Simulation summary

With transition-state theory on r2SCAN+rVV10 (no better than guessing on published processes), we obtain for the initial uptake of MoO2Cl2 after the inhibitor butylphosphonic acid (100 Pa; a full layer wherever it stays) on bare Mo(110) vs. hydroxylated monoclinic ZrO$_2$($\bar{1}$11) (4.5 bridging OH nm⁻²) (precursor at 10 Pa) (remark: this method missed its lab check on sticking probabilities; first steps on ideal surfaces, not a film's selectivity; this approach missed its lab check on selectivity; uptake on ZrO2 is rough) a log10 uptake rate on Mo(110) minus log10 uptake rate on ZrO$_2$ at 250 °C of -17.1.